With PBEsol, we obtain for the (110) surface of TaAu4 (I4/mmm) (6.2 Å film) a work function of 4.88 eV.

Calculations on MnCoNi2(100) (I4/mmm, No. 139) (6.9-Å-thick slab) with N12 yield a work function of 4.27 eV.

With PBEsol, we obtain for V3SiC(001) (Pnma, No. 62) (22.2-Å-thick slab) a work function of 4.30 eV.

With r2SCAN, we obtain for BaMg2AuAg(100) (I4mm, No. 107) (6.7-Å-thick slab) a work function of 3.23 eV.